With r²SCAN + T-matrix, we obtain for Ag replacing C in 4H-SiC (P6$_{3}$mc) (polytype: 4H, site: C (hexagonal), charge: +3 e) (remark: not checked against measurements; the defect's scattering is probably a little low; a weak resonance can come from the cell's size) a phonon frequency at the scattering resonance of 1.8 THz. Calculations on a Cu substitutional in cubic diamond (C) (neutral defect with 3 unpaired electrons) with PBEsol (partly with r²SCAN force constants) + T-matrix (remark: not checked against measurements; leaves out scattering by the defect's spin or reorientation; from a small supercell, whose images affect the defect strongly) yield a phonon frequency at the scattering resonance of 7.0 THz. Calculations on Na replacing B in cubic BN (defect charge of -2) with HSE06 (partly with r²SCAN force constants) + T-matrix (remark: not checked against measurements; the defect's scattering is probably a little low; a weak resonance can come from the cell's size) yield a phonon frequency at the scattering resonance of 7.7 THz. With r²SCAN + T-matrix, we obtain for Re on Al's site in wurtzite AlN (P63mc) (neutral) (remark: not checked against measurements) a phonon frequency at the scattering resonance of 3.1 THz. With r²SCAN + T-matrix, we obtain for Ti on In's site in zinc-blende InAs (F-43m) (charge +1) (remark: not checked against measurements; the defect's scattering is probably a little low; a weak resonance can come from the cell's size; the host's gap nearly or wholly closes in this functional) a phonon frequency at the scattering resonance of 2.4 THz. With HSE06 (partly with r²SCAN force constants) + T-matrix, we obtain for Hf replacing Mg in cubic magnesium oxide (MgO) (Fm$\bar{3}$m) (defect charge of +2) (remark: not checked against measurements; the defect's scattering is probably a little low; a weak resonance can come from the cell's size) a phonon frequency at the scattering resonance of 3.7 THz. With PBEsol (partly with r²SCAN force constants) + T-matrix, we obtain for interstitial B in zinc-blende InP (F-43m) (charge +1) (remark: not checked against measurements; the defect's scattering is probably a little low; a weak resonance can come from the cell's size) a phonon frequency at the scattering resonance of 1.3 THz. Calculations on a Zr substitutional in diamond cubic Si (Fd$\bar{3}$m) (charge q = 0, with off-site relaxation of Zr) with HSE06 (partly with r²SCAN force constants) + T-matrix (remark: not checked against measurements; from a small supercell, whose images affect the defect strongly) yield a phonon frequency at the scattering resonance of 2.4 THz. With HSE06 (partly with r²SCAN force constants) + T-matrix, we obtain for Pb replacing Ga in zinc blende GaAs (F$\bar{4}$3m) (defect charge of +1) (remark: not checked against measurements; the defect's scattering is probably a little low; a weak resonance can come from the cell's size; from a small supercell, whose images affect the defect strongly) a phonon frequency at the scattering resonance of 1.6 THz. With PBEsol (partly with r²SCAN force constants) + T-matrix, we obtain for Fe replacing Si in beta-Si$_{3}$N$_{4}$ (P6$_{3}$/m) (-2 charge state with 4 unpaired e⁻) (remark: not checked against measurements; the defect's scattering is probably a little low; a weak resonance can come from the cell's size; leaves out scattering by the defect's spin or reorientation; this method makes the pure crystal's conductivity far too high; sensitive to a small gap between the defect's levels) a phonon frequency at the scattering resonance of 3.3 THz. With HSE06 (partly with r²SCAN force constants) + T-matrix, we obtain for La replacing Zn in wurtzite ZnO (defect charge of +1) (remark: not checked against measurements; the defect's scattering is probably a little low; a weak resonance can come from the cell's size) a phonon frequency at the scattering resonance of 1.7 THz. Calculations on Sb on P's site in zinc-blende BP (F-43m) (neutral) with r²SCAN + T-matrix (remark: not checked against measurements) yield a phonon frequency at the scattering resonance of 4.5 THz. Calculations on Mg at an interstitial site in wurtzite GaN (defect charge of +2) with HSE06 (partly with r²SCAN force constants) + T-matrix (remark: not checked against measurements; the defect's scattering is probably a little low; a weak resonance can come from the cell's size) yield a phonon frequency at the scattering resonance of 7.8 THz. With HSE06 (partly with r²SCAN force constants) + T-matrix, we obtain for Si at an interstitial site in B3 AlAs (defect charge of +2) (remark: not checked against measurements; the defect's scattering is probably a little low; a weak resonance can come from the cell's size) a phonon frequency at the scattering resonance of 1.6 THz. With PBEsol (partly with r²SCAN force constants) + T-matrix, we obtain for a Be substitutional in diamond-cubic Ge (defect charge of -2) (remark: not checked against measurements; from a small supercell, whose images affect the defect strongly; the host's gap nearly or wholly closes in this functional) a phonon frequency at the scattering resonance of 3.3 THz. Calculations on P replacing N in wurtzite InN (neutral charge state) with PBEsol (partly with r²SCAN force constants) + T-matrix (remark: not checked against measurements; the host's gap nearly or wholly closes in this functional) yield a phonon frequency at the scattering resonance of 2.1 THz. With r²SCAN + T-matrix, we obtain for Mn replacing Ge in zinc blende Ge$_{0.5}$Si$_{0.5}$ (F$\bar{4}$3m) (ordered structure, neutral charge state, 3 unpaired electrons) (remark: not checked against measurements; leaves out scattering by the defect's spin or reorientation; rough, as its electronic state depends on the k-points; the real, disordered material conducts heat much less well) a phonon frequency at the scattering resonance of 1.6 THz. Calculations on Nb replacing Al in α-Al$_{2}$O$_{3}$ (R$\bar{3}$c) (defect charge of +2) with PBEsol (partly with r²SCAN force constants) + T-matrix (remark: not checked against measurements; the defect's scattering is probably a little low; a weak resonance can come from the cell's size) yield a phonon frequency at the scattering resonance of 4.2 THz. Calculations on a vacancy on O's site in alpha-Ga2O3 (R-3c) (neutral) with PBEsol (partly with r²SCAN force constants) + T-matrix (remark: not checked against measurements; the change in the bonds probably reaches beyond the atoms calculated; a lower structure may have been missed; this charge state may not be the stable one) yield a phonon frequency at the scattering resonance of 1.5 THz. With r²SCAN + T-matrix, we obtain for C replacing Sb in cubic aluminum antimonide (AlSb) (F$\bar{4}$3m) (defect charge of -1) (remark: not checked against measurements; the defect's scattering is probably a little low; a weak resonance can come from the cell's size) a phonon frequency at the scattering resonance of 3.2 THz. With PBEsol (partly with r²SCAN force constants) + T-matrix, we obtain for Pt replacing Zn in rhombohedral zinc indium gallium oxide (ZnInGaO$_{4}$) (R3m) (ordered approximant, q = +2 defect with 2 unpaired e⁻) (remark: not checked against measurements; the defect's scattering is probably a little low; a weak resonance can come from the cell's size; leaves out scattering by the defect's spin or reorientation; the real, disordered material conducts heat much less well) a phonon frequency at the scattering resonance of 1.2 THz. Calculations on Mo replacing Sn in rutile SnO$_{2}$ (defect charge of +2) with PBEsol (partly with r²SCAN force constants) + T-matrix (remark: not checked against measurements; the defect's scattering is probably a little low; a weak resonance can come from the cell's size; the change in the bonds probably reaches beyond the atoms calculated) yield a phonon frequency at the scattering resonance of 1.9 THz. With HSE06 (partly with r²SCAN force constants) + T-matrix, we obtain for Zn replacing Be in wurtzite BeO (P6$_{3}$mc) (defect charge of -2) (remark: not checked against measurements; the defect's scattering is probably a little low; a weak resonance can come from the cell's size) a phonon frequency at the scattering resonance of 4.1 THz.